DFT results

Pd2CoSi [Pnma], (031) surface by r2SCAN meta-GGA → electron work function 4.77 eV
antiperovskite Fe3PtN (110) by r2SCAN meta-GGA → electron work function 3.77 eV
LaTh3Cr8Si8 [P4/mmm], (113) surface by r2SCAN meta-GGA → electron work function 3.77 eV
dipalladium silicide (10-10) [P-62m, no. 189] by r2SCAN meta-GGA → electron work function 4.68 eV [expt.: Pd2Si (P-62m): work function 5.1 eV]
In2SnTe (103) [Pmma, no. 51] by r2SCAN meta-GGA → electron work function 4.13 eV
CaAuAs (10-13) [P6_3/mmc, no. 194] by r2SCAN+rVV10 → electron work function 3.11 eV
chromium(II) telluride (10-14) [P6_3/mmc, no. 194] by r2SCAN meta-GGA → electron work function 4.29 eV
Pt3Si (110) [I4/mcm, no. 140] by r2SCAN meta-GGA → electron work function 5.18 eV
CaCo3O6 (312) [Cmcm, no. 63] by r2SCAN meta-GGA → electron work function 5.53 eV
Ru3H (0001) [P6_322, no. 182] by r2SCAN meta-GGA → electron work function 5.06 eV
Sc2SbSe (101) [Pmmn, no. 59] by r2SCAN meta-GGA → electron work function 4.22 eV
Li4SrIn4Ge4 (10-12) [P-3m1, no. 164] by r2SCAN meta-GGA → electron work function 3.62 eV
Mn2RhPt (101) [I4/mmm, no. 139] by r2SCAN meta-GGA → electron work function 4.14 eV
Sc2AsP (10-14) [R-3m, no. 166] by r2SCAN meta-GGA → electron work function 4.39 eV
MnZn2 (211) [Fd-3m, no. 227] by r2SCAN meta-GGA → electron work function 4.26 eV
AlB2-type zirconium boride (10-12) by r2SCAN meta-GGA → electron work function 3.85 eV [expt.: ZrB2 (P6/mmm): work function 3.7 eV (probably effective work function, thermionic emission)]
Mg2Pt2H (221) [Cmce, no. 64] by DFT (PBEsol) → electron work function 4.33 eV
CoPd (021) [Cmcm, no. 63] by r2SCAN meta-GGA → electron work function 4.38 eV
Tc2SBr2Cl4 [C2/m], (101) surface by r2SCAN+rVV10 → electron work function 6.38 eV
CrNb5O4 [P4/mmm], (001) surface, no spin by r2SCAN meta-GGA → electron work function 3.35 eV
V3Cr2GaSn2 (100) [I4/m, no. 87] by r2SCAN meta-GGA → electron work function 4.10 eV
CaPd4Si2 (211) [P4_2/mnm, no. 136] by r2SCAN meta-GGA → electron work function 4.15 eV
Y6FeNi (110) [P2_1/m, no. 11] by r2SCAN meta-GGA → electron work function 3.33 eV
GaSbPo2 (02-21) [R-3m, no. 166] by r2SCAN+D4 → electron work function 4.22 eV
Sc2MnFeRu2 (010) [Ama2, no. 40] by r2SCAN meta-GGA → electron work function 3.57 eV
Mn2RhIr [Cmmm], (131) surface by r2SCAN meta-GGA → electron work function 4.38 eV
NaTaNb2N4 (001) [Pmma, no. 51] by r2SCAN meta-GGA → electron work function 2.34 eV
VMo (310) [Pm-3m, no. 221] by r2SCAN meta-GGA → electron work function 3.86 eV
K5BaNb6O18 [P-3m1], (10-10) surface by r2SCAN meta-GGA → electron work function 3.72 eV
FeIr3 (11-20) [P6_3/mmc, no. 194] by r2SCAN meta-GGA → electron work function 4.92 eV
Fe5BeB2 [I4/mcm], (310) surface by r2SCAN meta-GGA → electron work function 4.50 eV
DyPtAu [Pnma], (001) surface by r2SCAN meta-GGA → electron work function 4.51 eV